LDA run on ordered In0.75Ga0.25As0.5Sb0.5(100) (C2/m), 6.7 Å thick layer finished: density of states within about 0.2 eV of the Fermi level = 0.627 states/eV per atom
r²SCAN+rVV10 run on Ta4W4Mo3 (C2/m), (100) surface, 14.3 Å film finished: density of states within about 0.2 eV of the Fermi level = 0.700 states/eV per atom